Simulation summary

## gaseous GaMe2Ph, name: dimethyl(phenyl)gallium
B2GP-PLYP-D3(BJ)//ωB97X-D3(BJ) results
remark: not checked against measurements
vertical ionization energy: 9.06 eV
adiabatic ionization energy: 8.49 eV
adiabatic electron affinity: 0.06 eV
anion vertical detachment energy: 0.80 eV

## gaseous RuO4, name: ruthenium tetroxide
B2GP-PLYP-D3(BJ)//ωB97X-D3(BJ) results
remark: the double hybrid and the other functionals disagree
vertical ionization energy: 14.03 eV